Simulation summary

Mo₄IrPt₂Ni (Amm2) by MACE-MPA-0 (machine-learned potential) → V/N 14.7 Å³/atom